r2SCAN gives the (101) surface of Hf2CuAu intermetallic (#99) (outermost layer Hf, subsurface Hf and Au and, on the other side, outermost layer Cu, subsurface Au) a mean surface excess energy per unit area of 1.99 J/m² and a mean tensile surface stress averaged over in-plane directions of 2.0 N/m.

r2SCAN predicts that the (10-10) surface of TmMgGa intermetallic (#189) (outermost layer TmMgGa, subsurface Mg and, on the other side, outermost layer Mg, subsurface Ga) has a mean surface excess energy per unit area of 1.43 J/m² and a mean tensile surface stress averaged over in-plane directions of 0.7 N/m.

r2SCAN gives the (10-11) surface of La2Ni7 (R-3m) (ending in Ni over La, Ni and La and, on the other side, ending in La over Ni, La and Ni) a mean surface excess energy per unit area of 1.57 J/m² and a mean tensile surface stress averaged over in-plane directions of 2.7 N/m.

r2SCAN gives the CdZnSeS(10-12) surface (#156) (outermost layer half a layer of Cd, subsurface Se and, on the other side, outermost layer half a layer of Cd, subsurface S) a mean surface excess energy per unit area of 0.63 J/m², an energy of occupied surface states above the valence band maximum of 0.83 eV and a mean tensile surface stress averaged over in-plane directions of 0.1 N/m.

r2SCAN predicts that the (10-11) surface of LaZn5 intermetallic (#191) (outermost layer half a layer of Zn, subsurface Zn and Zn and, on the other side, outermost layer half a layer of Zn, subsurface LaZn2) has a mean surface excess energy per unit area of 1.20 J/m² and a mean tensile surface stress averaged over in-plane directions of 1.3 N/m.

r2SCAN predicts that the (20-1) surface of copper tin sulfide Cu5Sn2S7 (#5) (outermost layer half a layer of Cu, subsurface S) has a mean surface excess energy per unit area of 0.48 J/m² and a mean tensile surface stress averaged over in-plane directions of -0.1 N/m.

r2SCAN predicts that the (001) surface of LaRhIn5 intermetallic (#123) (outermost layer 2 In, subsurface Rh and, on the other side, outermost layer LaIn, subsurface 2 In) has a mean surface excess energy per unit area of 0.86 J/m² and a mean tensile surface stress averaged over in-plane directions of 1.3 N/m.

r2SCAN predicts that the (001) surface of iron cobalt germanide Fe14CoGe (#65) (outermost layer Fe2CoGe, subsurface 4 Fe and, on the other side, outermost layer 4 Fe, subsurface 4 Fe and 4 Fe) has a mean surface excess energy per unit area of 2.21 J/m² and a mean tensile surface stress averaged over in-plane directions of 2.2 N/m.